Simulation summary

| Crystal | System | Method | Remark | Interatomic distance from the attacked Hf center to the leaving-group O [Å] | r(Hf_attacked–H_mol) for the molecule's attacking atom [Å] | Distance between the attacking H of the molecule and the transferred H [Å] | Separation between the departing oxygen and the hydrogen being transferred [Å] |
|---|---|---|---|---|---|---|---|
| Hf2Si2O5N2 with an amorphous structure | reaction Hf-O + H2 → Hf-H + H-O of one molecule with one Hf-O bond, at one 2.11 Å bond picked as typical, with the attacked Hf bonded to 4 O and 2 N, and the leaving O to 1 Si and 2 Hf at angles of 97° and 100° to the bond, with the molecule beside it, before it reacts | r2SCAN+rVV10 | a learned potential made the glass; other bonds change too | 2.12 | 3.69 | 0.76 | 3.61 |